DFT results

compound & symmetry & method & formation energy [eV per atom] \\
\hline
PbBi2Te2Se2 & R-3m & optB86b-vdW & -0.37 \\